Calculated properties

According to r2SCAN+rVV10, the reaction P=O + HCl → P(Cl)-OH of one molecule with one P=O bond in phosphosilicate glass (P/Si molar ratio 0.125, simulated as Si<sub>32</sub>P<sub>4</sub>O<sub>74</sub>) (at one 1.45 Å bond picked as typical, with the attacked P bonded to O at 1.45, O at 1.57, O at 1.58 and O at 1.58 Å, and the double bond's O to 1 P, at the transition state) (remark: the glass is a bond-switching model) has a Bader charge on P at the site of attack of 3.64 e, a Bader charge on the O atom of the double bond of -1.41 e, a QTAIM charge of the molecule's Cl atom of -0.64 e and a Bader charge on the transferred H atom of 0.67 e. At the r2SCAN+rVV10 level, the reaction P-O + CH3OH → P-OCH3 + H-O of one molecule with one P-O bond in borophosphosilicate glass with three B and two P to 14 Si (modelled as Si28B6P4O75) (at one 1.59 Å bond picked as typical, with the attacked P bonded to 4 O, and the leaving O to 1 P and 1 Si at an angle of 129° to the bond, with the molecule beside it, before it reacts) (remark: the glass is a bond-switching model) shows a Bader charge on P at the site of attack of 3.76 e, a Bader effective charge of the departing O atom of -1.60 e, a QTAIM charge of the molecule's O atom of -1.17 e and a Bader charge on the transferred H atom of 0.61 e.